Simulation summary

Task: estimate the r²SCAN result for a manganese dopant on a carbon site in 4H-SiC (4H, C(k) site, q = +2, 3 unpaired electrons, off-center Mn resembling an interstitial-vacancy pair).
Answer: d(Mn–C) for the nearest C atom among the neighbours of Mn and of its original site 2.09 Å, Mn–C bond-stretching force constant (closest C atom among the neighbours of Mn and of its original site) 6.5 eV/Å², length of each of the 2nd through 3rd shortest Mn–C contacts, counting neighbors of Mn and of its unrelaxed position 2.10 Å, Mn–C stretching force constant for the 2nd to 3rd nearest C atoms among the neighbors of Mn and of its initial site 6.1 eV/Å², Mn–Si distance for the 3 nearest Si atoms among the neighbors of Mn and of its initial site 2.20 Å and Mn–Si bond-stretching force constant k (3 closest Si among the neighbours of Mn and of its original site) 12.4 eV/Å²

Task: estimate the ωB97X-D3(BJ) result for gaseous SbF3⁻ (doublet, anion of: antimony trifluoride).
Answer: shortest distance from the central antimony atom to a ligand fluorine atom 1.943 Å, largest Sb–F separation between centre and ligand 2.068 Å, F-Sb-F bond angle (min.) 85 ° and maximum bond angle θ(F-Sb-F) 169 °

Q: What does transition-state theory on ωB97M-V//r²SCAN+rVV10 give for the reaction Mo(cht)(CO)3 → Mo(cht)(CO)2* + CO (Mo(cht)(CO)3 = tricarbonyl(cycloheptatriene)molybdenum) at a full inhibitor layer of acetylacetone (enol) (bound by Hacac + NH2* → C5H7O2* + NH3; 3.4 per nm²) on a-Si3N4 with an areal density of 4.3 per nm² for NH2 and 4.3 per nm² for NH (A = 1.16 nm², P = 10 Pa) (remark: not checked against measurements; from a constrained structure, not a true saddle; its edge-sharing tetrahedra may be unusually reactive; one patch of a glass that a learned potential made; the final products' energy is unknown; the slab has a lower form; with estimated vibrations)?
A: The log10(net TOF / s⁻¹) at 150 °C, without competing reactions is -68.3, the log10(net TOF / s⁻¹) at 250 °C, without competing reactions is -55.6 and the log10(net TOF / s⁻¹) at 350 °C, without competing reactions is -46.9.

Task: estimate the r²SCAN result for an O atom (bonded to 3 In and 1 Zn; 3.65 Å from the defect) at an O vacancy holding one H (charge +1; as H on metal; the missing O was bonded to 3 In and 1 Ga; nearest metals Ga at 2.0 Å, In at 2.3 Å, In at 2.4 Å, In at 2.5 Å and In at 2.9 Å) in amorphous In-Ga-Zn-O (In:Ga:Zn = 3:1:1) (remark: not checked against measurements; a learned potential made the glass; without the cell's charged background, about 0.2 eV higher per unit of positive charge; with the core hole its sign may differ).
Answer: initial-state O 1s core-level shift (CLS) from the mean O binding energy in the defect-free film 0.13 eV and initial-state O 1s core-level shift (CLS) from the same atom's binding energy in the pristine structure 0.16 eV

Task: estimate the r²SCAN with HSE06 band edges result for C at an interstitial site (C_i) in c-BP (best-case growth conditions for incorporation, μ_C = 0 eV with the elemental standard state as zero) (remark: a lower state may be missing; not checked against measurements).
Answer: formation energy (charge +2, Fermi level at VBM) 5.18 eV, formation energy (charge +1, Fermi level at VBM) 4.67 eV, formation energy (charge 0, Fermi level at VBM) 5.72 eV, formation energy (charge -1, Fermi level at VBM) 7.40 eV, formation energy (charge -2, Fermi level at VBM) 10.02 eV and formation energy with the Fermi level at midgap 5.65 eV

Q: What does harmonic transition-state theory on RPBE//rev-vdW-DF2 give for the reaction of adsorbed Al(CH3)2Cl2 with adsorbed TiCl3 to give adsorbed Ti(CH3)Cl3 and adsorbed Al(CH3)Cl2 on Al-terminated γ-TiAl(110) (remark: may include the slab's own magnetism; the saddle is only one stage's, and another may be higher; DFT didn't follow the whole path; the saddle is mainly another motion than the bond's breaking)?
A: The common logarithm of the rate constant of the forward reaction in s⁻¹ per site, at 200 °C and unit coverages is -0.3, the common logarithm of the rate constant of the forward reaction in s⁻¹ per site, at 300 °C and unit coverages is 1.7 and the common logarithm of the rate constant of the forward reaction in s⁻¹ per site, at 400 °C and unit coverages is 3.1.

Q: What does r²SCAN molecular dynamics give for the recoil ejection of O from the surface of initially bare TiN(100), then modified (N replaced by 2 O: 1.4 per nm²) (kick along the outward normal to the O atom, which has 1 O-Ti bond to the surface and is outermost, 0.71 nm² cell at 0 K, one trajectory after a recoil of 8.362 eV)?
A: The E_⊥(O) at t = 5.7 fs is 5.74 eV, the E_⊥(O) at t = 13.02 fs is 3.35 eV, the E_⊥(O) at t = 20.68 fs is 2.27 eV, the E_⊥(O) at t = 32.07 fs is 1.44 eV, the E_⊥(O) at t = 46.01 fs is 1.05 eV and the E_⊥(O) at t = 59.14 fs is 0.87 eV.

Q: What does unimolecular rate theory on ωB97M(2)//PBE0-D3(BJ) give for gaseous IrF5 (partial pressure 10 Pa in 100 Pa of N2) (remark: the same calculation in ωB97M-V missed its lab check on main-group rates)?
A: The log10 of the upper limit to the total single-step unimolecular decomposition rate in s⁻¹ at 100 °C is -9.3, the log10 of the upper limit to the total single-step unimolecular decomposition rate in s⁻¹ at 200 °C is -4.3, the log10 of the upper limit to the total single-step unimolecular decomposition rate in s⁻¹ at 300 °C is -1.3, the log10 of the upper limit to the total single-step unimolecular decomposition rate in s⁻¹ at 400 °C is 0.7 and the minimum possible temperature for the overall single-step unimolecular decomposition rate to reach 0.01 s⁻¹ is 270 °C.

Task: estimate the DD-r²SCAN result for Mn incorporated on the Ga sublattice next to a Ga vacancy defect (MnGa–VGa) in hexagonal GaN (spin magnetic moments of 5 and 4 μB in charge states 0 and -1, respectively) (remark: the spin is unsure; the carrier changes its orbital on the way; from an extrapolated curve; such barriers missed their lab check, and real ones can be far lower).
Answer: classical thermal barrier for electron capture from the 1D configuration-coordinate model, starting charge state 0 0.73 eV

Task: estimate the ωB97M-V//ωB97X-D3(BJ) result for gaseous Cu(NH3) (name: amminecopper).
Answer: cation relaxation energy (E_relaxed − E_neutral geometry) -0.12 eV

Q: What does TASK on r²SCAN geometries give for ZnO:Si (P6₃mc) with [Si] = 5.9×10²⁰ cm⁻³ (1.39% of Zn sites) (periodically repeated neutral dopants, lattice constants fixed at the undoped r2SCAN values, no SOC) (remark: not checked against measurements)?
A: The ε_F − ε_c for the undoped host with a jellium background at matched electron concentration is 1.149 eV.

Q: What does HSE06 on r²SCAN+rVV10 geometries give for Ge:ZrO2 in the monoclinic P21/c structure at 6.25% cation substitution, the dopants filling consecutive adjacent cation planes normal to the polar phase's c axis (relaxed lattice, Zr30Ge2O64 simulation cell) (remark: not checked against measurements)?
A: The energy above the polar orthorhombic phase (Pca2_1) is -55.3 meV per formula unit.

Task: estimate the rev-vdW-DF2 result for the surface reaction BN(ads) → B(ads) + N(ads) on Al/Co-terminated CoAl(110).
Answer: B-N separation at the saddle point for the dissociating bond 2.07 Å, absolute value of the transition-state imaginary frequency, frozen slab 327 cm-1, Q_ads^TS (Bader, net) -1.96 e and ZPE correction to the forward barrier -0.05 eV

Q: What does PBEsol on HSE06 geometries give for Y incorporated on the Al sublattice (YAl) in α-Al2O3 (charge +1, spin 1/2, about C1 symmetry, nucleus: Y with 8 O at 2.06 to 3.07 Å, part of the defect, 4.19 Å from the atom with the most spin) (remark: the isotropic part lacks core polarization)?
A: The isotropic part of the ⁸⁹Y hyperfine tensor is -3.37 MHz and the anisotropic ⁸⁹Y hyperfine parameter b (A∥ = a + 2b) is -4.35 MHz.

Q: What does r²SCAN with spin–orbit coupling give for FeB-type HfSi (space group Pnma, #62) (r2SCAN-relaxed structure, b < c < a)?
A: The average Fermi velocity is 4.93 ×10⁵ m/s.

Q: What does r²SCAN give for N solute at the Σ9(221)[1-10] STGB in fcc Rh (one solute per 0.87 nm² of boundary area) (remark: not checked against measurements; the host has moments that may be an artifact)?
A: The free surface segregation energy E_seg (bulk Rh interstitial reference, most stable site on either fracture surface, exothermic negative) is -2.13 eV.